Simulation summary

Calculations on the reaction O-H* + Ti(NMe2)4 → O-Ti(NMe2)3* + HNMe2 (Ti(NMe2)4 = tetrakis(dimethylamido)titanium) on amorphous SiO2 with 4.1×10¹⁴ OH/cm² (1.45 nm² supercell, gas pressure 10 Pa) with transition-state theory on r2SCAN+rVV10 (remark: this method missed its lab check on sticking probabilities; a higher saddle may lie on the way; an unconfirmed saddle; one patch of a glass that a learned potential made; the saddle may be that of another motion; the slab has a lower form; with estimated vibrations) yield a lg(r_net / s⁻¹) per site, competing pathways excluded, T = 150 °C of 4.2, a lg(r_net / s⁻¹) per site, competing pathways excluded, T = 250 °C of 4.2, a lg(r_net / s⁻¹) per site, competing pathways excluded, T = 350 °C of 3.5 and a lg(r_net / s⁻¹) per site, competing pathways excluded, T = 450 °C of 2.3.